We ran r2SCAN+rVV10 on the reaction BH3(g) → BH2* + H* (dissociative adsorption) at the two atoms of one dimer (bare Si and bare Si) on clean Si(001)-(2×1) with one Sn atom in the nearest equivalent top-layer site not bonded to the reaction site (surface cell area 2.36 nm²) and found that its transition-state interatomic distance of the B–Si bond made in the reaction is 1.96 Å, its transition-state interatomic distance of the H–Si bond made in the reaction is 1.52 Å, its TS bond length of the B–H bond that is cleaved is 1.96 Å and its lower limit of the transition-state imaginary frequency is 268 cm-1.